First-principles data

formula, symmetry, case, theory, remark, result
TaI2Cl3, "P-1, No. 2", "I-on-Cl antisite, 2i site at (0.1, 0.78, 0.61), in equilibrium with the host's decomposition products", r2SCAN+rVV10 with HSE06 band edges, -, formation energy with Fermi level at valence band top (charge 0) 0.02 eV; formation energy with Fermi level at valence band top (charge -1) 2.48 eV; formation energy with Fermi level at valence band top (charge -2) 5.43 eV
CaIn2S4 (calcium indium sulfide), "Cccm, No. 66", "In-on-Ca antisite, in the growth limit that most favours this defect", r2SCAN with HSE06 band edges, -, formation energy with Fermi level at valence band top (charge +1) -0.34 eV; formation energy with Fermi level at valence band top (charge 0) 1.15 eV; formation energy with Fermi level at valence band top (charge -1) 2.83 eV
MgO (magnesium oxide), -, "Li at the Mg position, in the growth limit that most favours this defect", r2SCAN with HSE06 band edges, further charges may be stable, formation energy with Fermi level at valence band top (charge 0) 1.28 eV; formation energy with Fermi level at valence band top (charge -1) 2.49 eV
KZn2BO3Cl2, "R32, No. 155", "Be at the B position, in the growth limit that most favours this defect", r2SCAN with HSE06 band edges, further charges may be stable, formation energy with Fermi level at valence band top (charge +1) 3.09 eV; formation energy with Fermi level at valence band top (charge 0) 2.21 eV; formation energy with Fermi level at valence band top (charge -1) 4.29 eV
KBOF2, "P21/c, No. 14", "F monovacancy, Wyckoff 4e, fractional coordinates (0.49, 0.65, 0.07), defect formation energy minimized over allowed chemical potentials", r2SCAN with HSE06 band edges, further charges may be stable, formation energy with Fermi level at valence band top (charge +1) -3.94 eV; formation energy with Fermi level at valence band top (charge 0) 1.94 eV; formation energy with Fermi level at valence band top (charge -1) 9.01 eV
MgTeO4, P2/c, "O vacancy, site 4g at 0.24 0.12 0.59, in equilibrium with the phases into which the crystal would decompose", r2SCAN with HSE06 band edges, further charges may be stable, formation energy with Fermi level at valence band top (charge +2) -1.30 eV; formation energy with Fermi level at valence band top (charge +1) -0.29 eV; formation energy with Fermi level at valence band top (charge 0) 1.12 eV
GaIn3N4, "Cm, No. 8", "In monovacancy, 2a position, fractional coordinates 0, 0, 0, equilibrated with the crystal's decomposition phases", r2SCAN with HSE06 band edges, further charges may be stable, formation energy with Fermi level at valence band top (charge +3) 2.50 eV; formation energy with Fermi level at valence band top (charge +2) 3.20 eV; formation energy with Fermi level at valence band top (charge +1) 4.09 eV; formation energy with Fermi level at valence band top (charge 0) 5.10 eV
ZrHf7O16, "P1, No. 1", "Zr monovacancy, in the growth limit that most favours this defect", r2SCAN with HSE06 band edges, -, formation energy with Fermi level at valence band top (charge +3) 4.24 eV; formation energy with Fermi level at valence band top (charge +1) 5.62 eV; formation energy with Fermi level at valence band top (charge 0) 6.65 eV; formation energy with Fermi level at valence band top (charge -1) 8.23 eV; formation energy with Fermi level at valence band top (charge -2) 9.95 eV; formation energy with Fermi level at valence band top (charge -3) 11.55 eV
As2Se2S, "C2/m, No. 12", "Co at the As position, 4i, frac. coords. 0.29 0 0.87, growth conditions minimizing the defect's E_form", r2SCAN+rVV10 with HSE06 band edges, further charges may be stable, formation energy with Fermi level at valence band top (charge -3) 2.76 eV; formation energy with Fermi level at valence band top (charge -4) 3.70 eV
HfS2 (hafnium disulfide), "P63/mmc, No. 194", "Hf self-interstitial, in the growth limit that most favours this defect", r2SCAN+rVV10 with HSE06 band edges, further charges may be stable, formation energy with Fermi level at valence band top (charge +4) -6.71 eV
antifluorite beryllium carbide, -, "Be self-interstitial, in the growth limit that most favours this defect", r2SCAN with HSE06 band edges, further charges may be stable, formation energy with Fermi level at valence band top (charge +2) 2.57 eV; formation energy with Fermi level at valence band top (charge +1) 4.41 eV; formation energy with Fermi level at valence band top (charge 0) 6.30 eV
Ge3Te2Se, P-3m1, "Te vacancy, in the growth that favours it most", r2SCAN+rVV10 with HSE06 band edges, further charges may be stable, formation energy with Fermi level at valence band top (charge +2) 2.43 eV; formation energy with Fermi level at valence band top (charge 0) 2.60 eV